Computed values

Ag2Co3Ru3 (P3m1)
functional: PBEsol+DMFT
remark: not the ground state
largest screened d-shell local moment in the paramagnetic phase: 0.849 Bohr magnetons
largest instantaneous d-electron local moment: 1.695 Bohr magnetons
quasiparticle mass renormalization: 1.852

Ti3Pd5 (P4/mmm), -1.5% biaxial strain in the (001) plane
functional: PBEsol+DMFT
largest screened d-shell local moment in the paramagnetic phase: 0.207 Bohr magnetons
largest instantaneous d-electron local moment: 1.610 Bohr magnetons
quasiparticle mass renormalization: 1.186

AuHfNb2 (P4/mmm)
functional: PBEsol+DMFT
largest screened d-shell local moment in the paramagnetic phase: 0.131 Bohr magnetons
largest instantaneous d-electron local moment: 1.762 Bohr magnetons
quasiparticle mass renormalization: 1.103

RuIrGe2 (Pmc21)
functional: PBEsol+DMFT
largest screened d-shell local moment in the paramagnetic phase: 0.034 Bohr magnetons
largest instantaneous d-electron local moment: 1.435 Bohr magnetons
quasiparticle mass renormalization: 1.068

C4Ge3Ti (P3m1)
functional: PBEsol+DMFT
largest screened d-shell local moment in the paramagnetic phase: 0.047 Bohr magnetons
largest instantaneous d-electron local moment: 1.455 Bohr magnetons

Co2RuSi2 (I4/mmm), -1% biaxial strain parallel to (001)
functional: PBEsol+DMFT
largest screened d-shell local moment in the paramagnetic phase: 0.308 Bohr magnetons
largest instantaneous d-electron local moment: 1.513 Bohr magnetons
quasiparticle mass renormalization: 1.425

CdNi2Pt3 (P4/mmm)
functional: PBEsol+DMFT
largest screened d-shell local moment in the paramagnetic phase: 0.386 Bohr magnetons
largest instantaneous d-electron local moment: 1.064 Bohr magnetons
quasiparticle mass renormalization: 1.704

MoPtRhW (Pmmm)
functional: PBEsol+DMFT
largest screened d-shell local moment in the paramagnetic phase: 0.167 Bohr magnetons
largest instantaneous d-electron local moment: 1.755 Bohr magnetons
quasiparticle mass renormalization: 1.099